DFT results

r2SCAN+rVV10 run on single Au atom on free-standing graphene with a V_C monovacancy, 4% biaxial tensile strain (remark: not checked against measurements; leaving the opening costs more) finished: energy barrier for passing through the monolayer from the landing site = 1.23 eV
RPBE on r2SCAN+rVV10 geometries run on Cs on free-standing graphene with a quadruple vacancy formed by removing one C and its three nearest neighbours (remark: not checked against measurements) finished: energy barrier for passing through the monolayer from the landing site = 7.56 eV